Simulation summary

Al3 Ti2 in I4/mmm, #139 by EAM (force field) (remark: doubtful: it relaxed to a cell whose proportions differ from the given one's by over 8%) → elastic constant C44 24.51 GPa, Poisson's ratio (Hill average) 0.332, longitudinal speed of sound in a polycrystal 4.951 km/s, transverse speed of sound in a polycrystal 2.485 km/s, elastic Debye temperature 320.9 K
Ba1 Pb1 Sr1 in P4/nmm, #129, constrained to the BaCaPb lattice by DFT (r2SCAN) → elastic constant C44 11.26 GPa, Poisson's ratio (Hill average) 0.298, longitudinal speed of sound in a polycrystal 2.946 km/s, transverse speed of sound in a polycrystal 1.579 km/s, elastic Debye temperature 153.8 K
Nb1 Rb3 Se1 Te3 in R3m, #160 by DFT (r2SCAN) → elastic constant C44 5.12 GPa
Au1 Cu2 In8 Ni1 in I4/mmm, #139 by PET-OMat-S (machine-learned potential) → elastic constant C44 26.20 GPa, Poisson's ratio (Hill average) 0.313, longitudinal speed of sound in a polycrystal 3.358 km/s, transverse speed of sound in a polycrystal 1.752 km/s, elastic Debye temperature 208.3 K
MnCo7 in P-6m2 by MEAM (force field) → elastic constant C44 67.27 GPa, Poisson's ratio (Hill average) 0.322, longitudinal speed of sound in a polycrystal 5.824 km/s, transverse speed of sound in a polycrystal 2.984 km/s, elastic Debye temperature 446.1 K
H6 Na2 Ni1 Pd1 in P-3m1, #164 by MACE-MPA-0 (machine-learned potential) → elastic constant C44 3.88 GPa, Poisson's ratio (Hill average) 0.319
Ni6 Pt1 W1 in P4/mmm, #123 by EAM (force field) → elastic constant C44 124.1 GPa, Poisson's ratio (Hill average) 0.380, longitudinal speed of sound in a polycrystal 4.671 km/s, transverse speed of sound in a polycrystal 2.056 km/s, elastic Debye temperature 305.7 K
V4Pt5Pd in P4/mmm by PET-MAD-S 1.6 (machine-learned potential) → elastic constant C44 110.6 GPa, Poisson's ratio (Hill average) 0.296, longitudinal speed of sound in a polycrystal 4.934 km/s, transverse speed of sound in a polycrystal 2.655 km/s, elastic Debye temperature 364.2 K